Calculated properties

crystal & system & theory & remark & isotropic ³¹P hyperfine coupling a [MHz] & axial ³¹P hyperfine coupling b (A∥ = a + 2b) [MHz] \\
\hline
gallium phosphide (GaP) & silicon replacing gallium adjacent to silicon replacing gallium, charge +1, spin 1/2, about C2v symmetry, nucleus: P with 1 Si at 2.27 Å and 3 Ga at 2.37 to 2.39 Å, 2.27 Å from the atom with the most spin, mean of 2 alike & r²SCAN on HSE06 geometries & the isotropic part lacks core polarization & 249 & 13.6 \\
indium phosphide (InP) & nitrogen replacing phosphorus adjacent to an indium vacancy, charge -2, spin 1/2, about Cs symmetry, nucleus: P with 3 In at 2.52 to 2.53 Å, 3.99 Å from the atom with the most spin, mean of 2 alike & DD-PBE0 on HSE06 geometries & the isotropic part lacks core polarization & 62.8 & 8.37 \\